InSbSe (space group Pm), Se vacancy, site 1b at 0.08 0.5 0.81 by r²SCAN+rVV10 with HSE06 band edges => transition level above valence band (0/-1) 1.14 eV, transition level below conduction band (0/-1) 0.22 eV